Task: estimate the PBEsol result for NaIrS2 [P63/mmc].
Answer: formation energy -0.71 eV per atom

Q: What does r2SCAN give for Nb2TaMo3 [No. 10]?
A: The formation energy is -0.09 eV per atom.

Q: What does mBEEF give for Y3N2 [No. 164]?
A: The formation energy is -1.53 eV per atom.

Task: estimate the r2SCAN result for Ti2Mo [I4/mmm].
Answer: formation energy -0.05 eV per atom

Q: What does PBEsol give for NaCuC2 [No. 123]?
A: The formation energy is 0.42 eV per atom.

Q: What does HSE06 give for Ta5Pt2 [No. 139]?
A: The formation energy is -0.46 eV per atom.

Q: What does HSE06 give for RbNa2OCl [No. 127]?
A: The formation energy is -1.42 eV per atom.

Q: What does rev-vdW-DF2 give for TiWSi4 [No. 22]?
A: The formation energy is -0.35 eV per atom.